Calculations on interstitial H at the coincidence interface of tetragonal MoSi2(110) with TiN(001) (one solute atom per 1.06 nm², matched at 6:12 surface cells, rotated by 1.7°, TiN strained by 2.7% and -3.8%) with r²SCAN (remark: not checked against measurements; an idealized interface, with no sites tried inside the TiN) yield a surface segregation energy of an interstitial solute from bulk MoSi$_{2}$ onto the MoSi$_{2}$ fracture surface (< 0 when bound) of -1.59 eV.
Calculations on interstitial F at the coincidence interface of tetragonal MoSi2(110) with Ti(0001) (area per solute 0.71 nm², surface cell ratio 4:9, relative rotation 0.1°, residual Ti strain 2.8% / 2.5%) with r²SCAN (remark: not checked against measurements; an idealized interface, with no sites tried inside the Ti; the conductor would break within itself first) yield a surface segregation energy of an interstitial solute from bulk MoSi$_{2}$ onto the MoSi$_{2}$ fracture surface (< 0 when bound) of -6.34 eV.
Calculations on the F interstitial at the coincidence interface between tetragonal MoSi$_{2}$(110) and Ta-terminated TaN(0001) (WC structure) (solute coverage 1 atom per 0.71 nm², 4:9 coincidence cell, 0.1° rotation, TaN strained 2.8% and 2.5%) with r²SCAN (remark: not checked against measurements; an idealized interface, with no sites tried inside the TaN; the host has moments that may be an artifact; the conductor would break within itself first) yield a bulk-to-free-surface segregation energy of an interstitial solute, bulk MoSi$_{2}$ to TaN fracture surface (negative ⇒ segregation favoured) of -7.75 eV.